{"compound": "AgCu2PS4", "space_group": "Pmn2_1", "system": "S self-interstitial (S(i))", "method": "r2SCAN with HSE06 band edges", "emission width at 300 K (hole capture at charge -2) [eV]": 0.25}
{"compound": "AgCuCdSiSe4", "space_group": "I-4", "system": "small hole polaron", "method": "r²SCAN", "remark": "no self-trapped carrier was found", "trapping energy [eV]": 0.00}
{"compound": "monoclinic HfO2", "space_group": "P2_1/c", "system": "Si-Ba pair (Si(Hf)–Ba(Hf))", "method": "PBE0", "remark": "the host may rearrange around Ba_Hf–Si_Hf(0); the host may rearrange around Ba_Hf(0)", "binding energy (positive if they attract) (Ba_Hf(0) + Si_Hf(0) → Ba_Hf–Si_Hf(0)) [eV]": 2.07}
{"compound": "GaN", "system": "Mn-Cd pair (Mn(Ga)–Cd(Ga))", "method": "HSE06", "transition level above valence band (+1/0) [eV]": 0.85, "transition level below conduction band (+1/0) [eV]": 2.35, "transition level above valence band (0/-1) [eV]": 1.30, "transition level below conduction band (0/-1) [eV]": 1.90, "transition level above valence band (-1/-2) [eV]": 2.41, "transition level below conduction band (-1/-2) [eV]": 0.79}